Computed values

[DFT-r2SCAN] Mg5Rh4Pd(110) slab (space group P4/mmm, No. 123), 6.6 Å film (remark: doubtful): near-Fermi-level density of states (DOS, window half-width ≈ 0.2 eV) = 0.748 states/eV per atom